Simulation summary

Q: What does rev-vdW-DF2 give for a 5-layer stack of H-MoTe2 in AbA BcB AbA BcB CaC stacking (stacking notation starts at the bottom, capitals mark anions) (remark: not checked against measurements; sensitive to the choice of valence shells)?
A: The Δz between the facing atomic planes of layers 1 and 2 (bottom layer = 1) is 3.439 Å, the Δz between the facing atomic planes of layers 2 and 3 (bottom layer = 1) is 3.445 Å, the Δz between the facing atomic planes of layers 3 and 4 (bottom layer = 1) is 3.442 Å and the Δz between the facing atomic planes of layers 4 and 5 (bottom layer = 1) is 3.438 Å.

Task: estimate the ωB97M-V/C-PCM//B3LYP-D4 result for the aqueous oxidation of the Si-Ge bond of SiH2(OH)-GeH3 (a cluster model of SiGe) by peracetic acid with HF (3 further explicit waters, etchant at 1 mol/L, its parts already together, a second alternative to the lowest path found, multistep oxidation) (remark: this method missed its lab check; ωB97M-V's barriers for Ge and SiGe are far above those from measured etch rates).
Answer: Gibbs free energy barrier at 25 °C (largest rise from the reactants or any preceding minimum) 100.8 kJ/mol

Q: What does DD-PBE0 on r²SCAN geometries give for an W atom dissolved interstitially in amorphous GeSe (net charge +5, Fermi energy at midgap, cell average over ground-state sites) (remark: not checked against measurements; a learned potential made the glass)?
A: The incorporation energy relative to an isolated W atom is -4.76 eV.

Q: What does r²SCAN+rVV10 on rescaled r²SCAN geometries give for the He interstitial in iridium monosilicide (IrSi) in Pnma (He(g) → He at the minimum-energy site, neighbors: 4 Si, 5 Ir) (remark: not checked against measurements)?
A: The heat of solution without zero-point correction is 3.45 eV and the energy of dissolution (r2SCAN ZPVE included) is 3.59 eV.